{"compound": "methylated a-SiO2 slab modeling SiOCH, bearing 2.8 Si-CH3 groups and 1.4 OH groups per nm²", "system": "reaction O-H* + Ru(tmm)(CO)3 → O-Ru(CO)3(tmm·H)* (Ru(tmm)(CO)3 = tricarbonyl(trimethylenemethane)ruthenium) at a full inhibitor layer of tris(dimethylamino)(methyl)silane (bound by SiMe(NMe2)3 + H* → SiC5H15N2* + C2H7N; 0.7 per nm²), simulation cell cross-section 1.45 nm²", "method": "HSE06-D3(BJ)//r2SCAN+rVV10", "remark": "not checked against measurements; one patch of a glass that a learned potential made; the slab may have a lower form", "ΔE‡ relative to the separated reactants [eV]": 1.25, "transition-state energy relative to the adsorbed state [eV]": 1.89, "ETS(inhibited) − ETS(uninhibited), each at its best site [eV]": 0.81, "reaction energy to the adsorbed products, relative to the separated reactants [eV]": 0.32}
{"compound": "clean Ru(0001)", "system": "reaction Ta(NMe2)5 → C10H29N5Ta* + H* (by C-H scission; Ta(NMe2)5 = pentakis(dimethylamido)tantalum) at a full inhibitor layer of bis(dimethylamino)dimethylsilane (bound by SiMe2(NMe2)2 → SiC6H17N2* + ½ H2; 1.9 per nm²), less one molecule per cell,, simulation cell cross-section 1.57 nm²", "method": "r2SCAN+rVV10", "remark": "not checked against measurements", "ΔE‡ relative to the separated reactants [eV]": -0.72, "transition-state energy relative to the adsorbed state [eV]": 0.53, "ETS(inhibited) − ETS(uninhibited), each at its best site [eV]": 1.42, "reaction energy to the adsorbed products, relative to the separated reactants [eV]": -1.43}
{"compound": "amorphous Al2O3 with 7.2 OH per nm²", "system": "reaction HfCpCl3 → Hf(C5H5)Cl2* + Cl* (with one of the surface's OH pulled off it and onto the Hf in the product's settled form; HfCpCl3 = trichloro(cyclopentadienyl)hafnium), 1.11 nm² cell", "method": "ωB97M-V//r2SCAN+rVV10", "remark": "r2SCAN+rVV10 missed its lab check on barriers; one patch of a glass that a learned potential made; other bonds change too; the saddle may be that of another motion; the slab has a lower form", "ΔE‡ relative to the separated reactants [eV]": -1.12}
{"compound": "amorphous Si3N4 film surface with NH2 and NH site densities of 4.3 and 4.3 nm⁻², respectively", "system": "reaction N-H* + TiCl4 → N-TiCl3* + HCl at a full inhibitor layer of acetic acid (bound by AcOH + NH2* → C2H3O2* + NH3; 4.3 per nm²), simulation cell cross-section 1.16 nm²", "method": "optB88-vdW//r2SCAN+rVV10", "remark": "not checked against measurements; its edge-sharing tetrahedra may be unusually reactive; one patch of a glass that a learned potential made; the slab has a lower form", "ΔE‡ relative to the separated reactants [eV]": 0.26, "transition-state energy relative to the adsorbed state [eV]": 1.31, "reaction energy to the adsorbed products, relative to the separated reactants [eV]": -0.15, "energy of the separated products relative to the separated reactants [eV]": 0.02}